Computed values

According to HSE06 on r²SCAN geometries, an extra La atom in borosilicate glass with four B to 15 Si (net charge 0, mean of per-cell minimum-energy sites) (remark: not checked against measurements; the glass is a bond-switching model) has a solution energy relative to a free La atom of -3.36 eV.
At the DD-r²SCAN level, Zn incorporated on the Ti sublattice in anatase O₂Ti (I4₁/amd) (total magnetic moment 1 μB for q = +1 and 0 μB for q = 0) (remark: the same atoms are lower as another defect; the host also self-traps holes; from an extrapolated curve; such barriers missed their lab check, and real ones can be far lower) shows a classical activation energy for hole capture at charge 0, from the CC diagram of 0.01 eV and a Marcus-theory energy barrier to hole capture, initial charge 0 of 0.02 eV.
At the HSE06 hybrid DFT level, As on Si's site next to Ga on Si's site in alpha-quartz SiO2 (P3221) (charge -1, spin 1/2, about C1 symmetry, nucleus: O with 1 As at 1.69 Å and 1 Ga at 1.82 Å, 1.69 Å from the atom with the most spin) (remark: this charge is never the stable one) shows a smallest-magnitude principal value of the ¹⁷O hyperfine tensor of -30.6 MHz, an oxygen-17 hyperfine interaction tensor eigenvalue with the middle absolute value of -30.9 MHz, a largest-magnitude principal value of the ¹⁷O hyperfine tensor of -50.5 MHz and a core-polarization contribution to the ¹⁷O isotropic hyperfine coupling constant of 3.48 MHz.
When Si (Fd-3m) is measured, the defect level above the valence band is 0.5 eV (for Cd, acceptor, substitutional, activation energy) and the defect level below the conduction band is 0.45 eV (for Cd, acceptor). At the DD-r²SCAN level, Cd on Si's site in diamond cubic Si (Fd-3m) (net spin 2 μB at charge 0 and 1 μB at charge -1) (remark: the spin is unsure) shows an acceptor ionization energy (-/0) of 0.47 eV and a (-/0) thermodynamic transition level below the conduction band edge of 0.67 eV.
At the HSE06 hybrid DFT level, Sr incorporated on the Dy sublattice in C-type Dy₂O₃ (8a site, CN = 6 (O), d_avg = 2.28 Å) (remark: the host's gap may be too narrow; not checked against measurements; 4f levels left out) shows a (-/+) thermodynamic transition level above the valence band edge of 0.77 eV and a (-/+) thermodynamic transition level below the conduction band edge of 4.69 eV.
According to PBEsol on HSE06 geometries, an O vacancy neighboring Ti incorporated on the Hf sublattice in HfO₄Si (I4₁/amd) (charge -1, spin 1/2, about Cs symmetry, nucleus: Si with 3 O at 1.68 to 1.69 Å, 3.37 Å from the atom with the most spin) has a Voronoi spin population of the atom of -0.013 electrons.
At the RPBE//rev-vdW-DF2 level, Zr(CH₃O)(CH₃)* dissociation to Zr(CH₃)* and CH₃O* on the Si termination of ZrSi₂(021) (c < a < b setting) (remark: this method puts whole depositions too far uphill) shows a reaction energy for separately adsorbed reactants and products of 0.17 eV.
According to r²SCAN+rVV10//rev-vdW-DF2, the elementary step Ni(CO)₄* → Ni(CO)₃* + CO* over the Si termination of NiSi₂(111) in the presence of preadsorbed nickel (15.6 atoms/nm²) (periodic surface cell of 1.15 square nanometres) (remark: the same calculation in rev-vdW-DF2 missed its lab check on clean surfaces' barriers; an adsorbed state may be short-lived; it may split as it lands; the saddle is mainly another motion than the bond's breaking) has an activation energy from the adsorbed reactant of 0.09 eV.